GeSi2C2Sn (space group Cm), B substituting for Si, 1 in 10; PBEsol; lattice constant a 5.915 Å; lattice constant b 11.18 Å; lattice constant c 3.076 Å; mean distance from the doped site to its 3 nearest neighbours 1.601 Å; change in volume per atom -1.288 %